Simulation summary

crystal; space group; theory; volume [Å³/atom]
AsCd₃I₃; Pm; r2SCAN+rVV10; 36.6